Simulation summary

[r²SCAN] polar Pca2₁ phase of Hf0.5Zr0.5O2 with 12.5 cat.% Ce, in-plane lattice fixed to the polar phase's (111) plane at -2% biaxial strain, most stable orientation of this phase, one Hf14Zr14Ce4O64 special quasirandom structure (remark: not checked against measurements): shortest edge of the pseudocubic cell = 5.086 Å, middle edge of the pseudocubic cell = 5.112 Å, longest edge of the pseudocubic cell = 5.253 Å